DFT results

Formula & Case & Functional & Remark & Result \\
\hline
amorphous InGaZnO4 & In atom (bonded to 6 O; 3.95 Å from the defect) at an O vacancy holding one H (charge +1; as H on metal; the missing O was bonded to 1 In, 1 Ga and 2 Zn; nearest metals Ga at 1.9 Å, In at 2.3 Å, Zn at 2.6 Å, Zn at 3.1 Å and In at 3.6 Å) & r²SCAN & not checked against measurements; a learned potential made the glass; includes a lasting rearrangement of the glass; without the cell's charged background, about 0.2 eV higher per unit of positive charge; with the core hole its sign may differ & initial-state In 1s binding-energy shift (relative to its element's mean in the defect-free film) -0.40 eV; initial-state In 1s binding-energy shift (relative to the same atom without the defect) -0.21 eV \\
α-quartz SiO$_2$(0001) surface with 9.7 geminal OH groups per nm² & etch step (*O)2SiF2 + HCl(g) + H2O(g) → (*O)SiClF2 + *OH + H2O(g) (HCl breaking the Si-O back bond, with H2O as the proton's relay), 1.44 nm² surface cell & RPBE//r²SCAN+rVV10 & r2SCAN+rVV10 missed its lab check on barriers; a higher saddle may lie on the way; the saddle covers only a later part of the step; the saddle covers only part of the step & reverse barrier (from the adsorbed products) 0.69 eV \\